Computed values

Ga diffusion along the coincidence interface of Cu(111) with β-Si3N4(0001) (matched at 9:1 surface cells, rotated by 0°, Si3N4 strained by -0.3% and -0.3%) was studied in PBEsol (remark: the same calculation in r2SCAN missed its lab check; an idealized interface), where its migration barrier of the Ga_Cu–V_Cu complex in the [1̄01] direction equals 1.05 eV, its migration barrier of the Ga_Cu–V_Cu complex in the [12̄1] direction equals 1.05 eV, its Ga interstitial(cy) migration barrier along [1̄01] equals 2.26 eV and its Ga interstitial(cy) migration barrier along [12̄1] equals 2.26 eV.